DFT results

C replacing Si near the interface between nitrided SiO2 and the 4H-SiC(11-20) substrate (site coordinated to 4 C in the 4H-SiC layer, at a distance of 3.7 Å from interface 1) was studied in DFT-HSE06 (remark: one site in one model; this method missed its lab check), where its defect level (+1/0) above EV of 4H-SiC equals 0.11 eV, its EC − ε(+1/0) of 4H-SiC equals 3.03 eV, its +1/0 trap level above the valence band edge of amorphous SiO2 equals 2.64 eV and its trap depth below the conduction band of amorphous SiO2, +1/0 transition equals 4.83 eV.